Computed values

[PBEsol] Al3 Ti1 (I4/mmm), on the lattice of VAl3: mean distance to the nearest neighbour = 2.644 Å, mean distance from the Ti site to its 12 nearest neighbours = 2.737 Å
[PBEsol] S4 Sn1 Zr1 (Cmmm), on the lattice of VSnS4: mean distance to the nearest neighbour = 2.437 Å, mean distance from the Zr site to its 6 nearest neighbours = 2.444 Å
[PBEsol] YPt2InAs (P4/nmm), on the lattice of YPt2InSb: mean distance to the nearest neighbour = 2.760 Å, mean distance from the As site to its 4 nearest neighbours = 2.553 Å
[rev-vdW-DF2] Zr2Sn3S5Se5 (P3m1), on the lattice of Ti2Sn3S5Se5: mean distance to the nearest neighbour = 2.615 Å, mean distance from the Zr site to its 6 nearest neighbours = 2.593 Å
[LDA] As1 Cs2 Se1 Y1 (P-6m2), +2% biaxial strain in the (0001) plane, other dimensions held: mean distance to the nearest neighbour = 3.111 Å, shortest distance from As to its first shell of neighbours = 2.753 Å, longest distance from As to its first shell of neighbours = 2.753 Å
[PBEsol] ordered MnNi2In0.5Ga0.5 (R-3m), -3.6% uniaxial strain along [1-100], other dimensions held: mean distance to the nearest neighbour = 2.412 Å, shortest distance from Mn to its first shell of neighbours = 2.395 Å, longest distance from Mn to its first shell of neighbours = 2.919 Å
[PBE] rhombohedral CsGeCl3 (R3m), +1.5% biaxial strain in the (0001) plane, other dimensions held: mean distance to the nearest neighbour = 2.711 Å, shortest distance from Cs to its first shell of neighbours = 3.938 Å, longest distance from Cs to its first shell of neighbours = 3.990 Å
[PBE+D3(BJ)] Ti2CO2 (I-4m2), +2.4% biaxial strain in the (110) plane, other dimensions held: mean distance to the nearest neighbour = 1.889 Å, shortest distance from Ti to its first shell of neighbours = 1.849 Å, longest distance from Ti to its first shell of neighbours = 2.051 Å
[r2SCAN] Pb1 S1, freestanding sheet: mean distance to the nearest neighbour = 2.660 Å, height between the outermost atoms = 2.859 Å, lattice constant a = 4.217 Å, mean distance from the Pb site to its 3 nearest neighbours = 2.879 Å
[r2SCAN] Al1 La1 O3 (Imma), +3.6% biaxial strain in the (001) plane, other dimensions held: mean distance to the nearest neighbour = 2.052 Å, shortest distance from O to its first shell of neighbours = 1.940 Å, longest distance from O to its first shell of neighbours = 1.975 Å
[PBE] LiPd2Cu (Fm-3m), on the lattice of LiPd2Ge: mean distance to the nearest neighbour = 2.632 Å, mean distance from the Cu site to its 8 nearest neighbours = 2.632 Å
[PBE] Al1 Cd1 Ga1 S4, freestanding sheet: mean distance to the nearest neighbour = 2.392 Å, height between the outermost atoms = 9.571 Å, lattice constant a = 3.775 Å, mean distance from the Cd site to its 3 nearest neighbours = 2.428 Å
[PBEsol] B33 CuZr, +3% uniaxial strain along [001], other dimensions held: mean distance to the nearest neighbour = 2.669 Å, shortest distance from Zr to its first shell of neighbours = 2.765 Å, longest distance from Zr to its first shell of neighbours = 3.353 Å
[PBE] AlB2 (P6/mmm), on the lattice of MgB2: mean distance to the nearest neighbour = 2.017 Å, mean distance from the Al site to its 12 nearest neighbours = 2.500 Å
[r²SCAN+D3(BJ)] Au1 P2 Sb1 Se6 (C2), on the lattice of AgP2SbSe6: mean distance to the nearest neighbour = 2.285 Å, mean distance from the Au site to its 6 nearest neighbours = 2.922 Å
[LDA] O5 Sn1 W1 (Amm2), on the lattice of TiWO5: mean distance to the nearest neighbour = 1.861 Å, mean distance from the Sn site to its 5 nearest neighbours = 1.934 Å
[PBEsol] CsCdCl3 (R-3m), on the lattice of CsMnCl3: mean distance to the nearest neighbour = 2.770 Å, mean distance from the Cd site to its 6 nearest neighbours = 2.576 Å
[PBEsol] Bi2 Te3, freestanding sheet, -0.5% biaxial strain in its plane: mean distance to the nearest neighbour = 3.076 Å, height between the outermost atoms = 7.546 Å, shortest distance from Te to its first shell of neighbours = 3.039 Å, longest distance from Te to its first shell of neighbours = 3.225 Å
[PBEsol] Hf1 O4 V1 (R-3m): mean distance to the nearest neighbour = 2.067 Å, lattice constant a = 3.480 Å, lattice constant c = 16.71 Å, mean distance from the V site to its 8 nearest neighbours = 2.075 Å
[PBE] Se1 Te1 W1, freestanding sheet: mean distance to the nearest neighbour = 2.608 Å, height between the outermost atoms = 3.666 Å, lattice constant a = 3.435 Å, lattice constant b = 5.935 Å, mean distance from the W site to its 6 nearest neighbours = 2.643 Å
[PBEsol] Mg2 O4 Sn1 (Fd-3m), on the lattice of Mg2GeO4: mean distance to the nearest neighbour = 1.942 Å, mean distance from the Sn site to its 4 nearest neighbours = 1.922 Å
[PBEsol] CuTe2Cl, sheet, +1.2% biaxial strain in its plane: mean distance to the nearest neighbour = 2.407 Å, height between the outermost atoms = 2.726 Å, shortest distance from Te to its first shell of neighbours = 2.515 Å, longest distance from Te to its first shell of neighbours = 2.847 Å
[PBEsol] O1 Zr3 (P6_322), +1.5% biaxial strain in the (10-10) plane, other dimensions held: mean distance to the nearest neighbour = 2.265 Å, shortest distance from Zr to its first shell of neighbours = 2.264 Å, longest distance from Zr to its first shell of neighbours = 2.282 Å
[PBE] ordered CdS0.8Se0.2 (Immm), on the lattice of Sn5S4Se: mean distance to the nearest neighbour = 2.850 Å, mean distance from the Cd site to its 6 nearest neighbours = 2.946 Å